According to r²SCAN+rVV10, tetragonal (P42/nmc) Hf0.5Zr0.5O2 with Ce on 6.25% of the cation sites (clamped to the polar phase's (111) plane at +3% biaxial strain, in its own lowest orientation, one quasi-random Hf15Zr15Ce2O64 cell) (remark: the tetragonal cell is distorted, and is tetragonal only on average) has an average AIM (Bader) charge of Ce of 2.42 e, an average AIM (Bader) charge of Hf of 2.73 e, an average AIM (Bader) charge of Zr of 2.69 e and an average AIM (Bader) charge of O of -1.35 e.
At the r²SCAN+rVV10 level, monoclinic P21/c HfO₂ doped with 6.25% Ce on the cation sites (in-plane lattice fixed to the polar phase's (001) plane at +1% biaxial strain, most stable orientation of this phase, one Hf₃₀Ce₂O₆₄ special quasirandom structure) shows an average AIM (Bader) charge of Ce of 2.41 e, an average AIM (Bader) charge of Hf of 2.72 e and an average AIM (Bader) charge of O of -1.35 e.
At the r²SCAN+rVV10 level, monoclinic (P21/c) ZrO2 with Ce on 12.5% of the cation sites, with the dopants clustered on neighbouring sites (stress-free, Zr28Ce4O64 cell) shows an average AIM (Bader) charge of Ce of 2.41 e, an average AIM (Bader) charge of Zr of 2.68 e and an average AIM (Bader) charge of O of -1.32 e.
At the r²SCAN+rVV10 level, tetragonal (P42/nmc) ZrO₂ doped with 6.25 at.% Ce (cation basis) (in-plane lattice fixed to the polar phase's (111) plane at +2% biaxial strain, most stable orientation of this phase, one Zr₃₀Ce₂O₆₄ special quasirandom structure) (remark: the tetragonal cell is distorted, and is tetragonal only on average) shows an average AIM (Bader) charge of Ce of 2.42 e, an average AIM (Bader) charge of Zr of 2.69 e and an average AIM (Bader) charge of O of -1.34 e.
At the r²SCAN+rVV10 level, monoclinic (P21/c) HfO2 with Ce on 12.5% of the cation sites (clamped to the polar phase's (001) plane at 0% biaxial strain, in its own lowest orientation, one quasi-random Hf28Ce4O64 cell) shows an average AIM (Bader) charge of Ce of 2.41 e, an average AIM (Bader) charge of Hf of 2.72 e and an average AIM (Bader) charge of O of -1.34 e.